First-principles data

hexagonal N6 Nb5 V1 (P-62m) by PET-OMat-S (machine-learned potential) -> shear modulus (Hill average) 169.1 GPa, Young's modulus (Hill average) 431.7 GPa, elastic constant C11 535.9 GPa, elastic constant C12 226.1 GPa, elastic constant C13 192.6 GPa, elastic constant C33 605.8 GPa
hexagonal Lu1 N4 Sc3 (P-6m2) by PBEsol -> shear modulus (Hill average) 67.66 GPa, Young's modulus (Hill average) 178.5 GPa, elastic constant C11 219.3 GPa, elastic constant C12 170.3 GPa, elastic constant C13 83.33 GPa
monoclinic Hg3 S1 Se2 (Cc) by Stillinger-Weber (force field) -> shear modulus (Hill average) 20.43 GPa, Young's modulus (Hill average) 54.72 GPa, Poisson's ratio (Hill average) 0.339, longitudinal speed of sound in a polycrystal 3.221 km/s, transverse speed of sound in a polycrystal 1.589 km/s, elastic Debye temperature 176.9 K
LiSrAs (P63/mmc) by PET-OMat-S (machine-learned potential) -> shear modulus (Hill average) 31.89 GPa, Young's modulus (Hill average) 75.32 GPa, elastic constant C11 90.61 GPa, elastic constant C12 17.27 GPa, elastic constant C13 21.54 GPa, elastic constant C33 58.06 GPa
orthorhombic N4 Nb2 Ti1 Zr1 (Pmm2) by MACE-MPA-0 (machine-learned potential) -> shear modulus (Hill average) 163.9 GPa, Young's modulus (Hill average) 413.1 GPa, Poisson's ratio (Hill average) 0.260, longitudinal speed of sound in a polycrystal 8.326 km/s, transverse speed of sound in a polycrystal 4.740 km/s, elastic Debye temperature 708.8 K
tetragonal copper(I) tetrabromoaluminate (I-4) by LDA+U -> shear modulus (Hill average) 10.01 GPa, Young's modulus (Hill average) 25.10 GPa, elastic constant C11 24.21 GPa, elastic constant C12 8.42 GPa, elastic constant C13 15.81 GPa
tetragonal Ag1 La1 Te2 (P-42$_1$m) by MACE-MPA-0+D3(BJ) (machine-learned potential) -> shear modulus (Hill average) 15.52 GPa, Young's modulus (Hill average) 40.27 GPa, elastic constant C11 49.69 GPa, elastic constant C12 28.06 GPa, elastic constant C13 24.49 GPa, elastic constant C33 45.86 GPa
BaTa2O6 (P4/mmm) by PBEsol -> shear modulus (Hill average) 97.27 GPa, Young's modulus (Hill average) 252.8 GPa, elastic constant C11 442.2 GPa, elastic constant C12 73.78 GPa, elastic constant C13 116.6 GPa
hexagonal Au2 Hg1 Sc1 Si2 (P-6m2) by PET-OMAD-S (machine-learned potential) -> shear modulus (Hill average) 37.74 GPa, Young's modulus (Hill average) 100.8 GPa, elastic constant C11 185.5 GPa, elastic constant C12 87.33 GPa, elastic constant C13 66.27 GPa, elastic constant C33 131.7 GPa
cubic Hg1 Na2 Te1 (Fm-3m) by PET-OMat-S (machine-learned potential) -> shear modulus (Hill average) 11.51 GPa, Young's modulus (Hill average) 29.12 GPa, elastic constant C11 41.63 GPa, elastic constant C12 10.25 GPa, elastic constant C44 9.33 GPa, Poisson's ratio (Hill average) 0.266
trigonal Au2 La1 Mg1 Zn2 (P-3m1) by PET-OMat-S (machine-learned potential) -> shear modulus (Hill average) 24.82 GPa, Young's modulus (Hill average) 66.87 GPa, elastic constant C11 127.2 GPa, elastic constant C12 72.76 GPa, elastic constant C13 48.61 GPa, elastic constant C33 86.23 GPa
tetragonal Bi1 Ga2 Sb1 (P-4m2) by r2SCAN -> shear modulus (Hill average) 28.76 GPa, Young's modulus (Hill average) 71.91 GPa, highest zone-centre vibration of the computed cell 208.6 cm⁻¹, energy of mixing from GaSb and GaBi in the F-43m structure 6.890 meV/atom, Poisson's ratio (Hill average) 0.250, longitudinal speed of sound in a polycrystal 3.667 km/s
rhombohedral As1 O1 Y1 Zn1 (R-3m) by MACE-MPA-0 (machine-learned potential) -> shear modulus (Hill average) 43.51 GPa, Young's modulus (Hill average) 112.1 GPa, elastic constant C11 145.0 GPa, elastic constant C12 64.34 GPa, elastic constant C13 52.60 GPa, elastic constant C33 165.6 GPa
tetragonal Al2 Ge1 Mg1 N4 (I-4) by PBEsol -> shear modulus (Hill average) 101.3 GPa, Young's modulus (Hill average) 256.2 GPa, elastic constant C11 253.3 GPa, elastic constant C12 144.8 GPa, elastic constant C13 143.4 GPa
tetragonal Ag3 Mg2 Sc2 Zn1 (P-4m2) by PET-OMat-S (machine-learned potential) -> shear modulus (Hill average) 27.93 GPa, Young's modulus (Hill average) 74.06 GPa, elastic constant C11 119.7 GPa, elastic constant C12 30.62 GPa, elastic constant C13 61.58 GPa, elastic constant C33 90.52 GPa
rhombohedral Bi1 Cl6 In1 Rb2 (R3) by PET-MAD-S 1.6 (machine-learned potential) -> shear modulus (Hill average) 5.92 GPa, Young's modulus (Hill average) 15.79 GPa, elastic constant C11 26.51 GPa, elastic constant C12 15.37 GPa, elastic constant C13 12.17 GPa, elastic constant C33 16.57 GPa